First-principles data

Compound, Symmetry, Case, Functional, Result
SiGe, Pmma, -0.5% biaxial strain in the (001) plane, GFN1-xTB (tight binding), lowest optical phonon at the zone centre (negative if imaginary) 82.65 cm⁻¹
HfTiS₄ (hafnium titanium sulfide), P3̄m1, +2.4% axial strain along [0001] at fixed cross-section, optB88-vdW, lowest optical phonon at the zone centre (negative if imaginary) -75.44 cm⁻¹
Ge₂Sc₂Te₅, P3̄m1, -, rVV10, lowest optical phonon at the zone centre (negative if imaginary) -28.89 cm⁻¹
MgCdZn2S4, P3m1, -, PBEsol, lowest optical phonon at the zone centre (negative if imaginary) 41.55 cm⁻¹
KLaZrO₄ (potassium lanthanum zirconium oxide), P4/nmm, lattice parameters set to KLaTiO₄ values, MACE-MPA-0 (machine-learned potential), lowest optical phonon at the zone centre (negative if imaginary) 56.12 cm⁻¹
AlB₃N₂As₂, Cm, -, PET-MAD-S 1.6 (machine-learned potential), lowest optical phonon at the zone centre (negative if imaginary) -120.9 cm⁻¹
OsGe (osmium germanide), P2₁3, -, PET-MAD-S 1.6 (machine-learned potential), lowest optical phonon at the zone centre (negative if imaginary) 102.6 cm⁻¹
MgZnO2, P3m1, -1.5% biaxial strain in the (0001) plane, PBEsol, lowest optical phonon at the zone centre (negative if imaginary) 124.5 cm⁻¹; mean electronic relative permittivity 3.775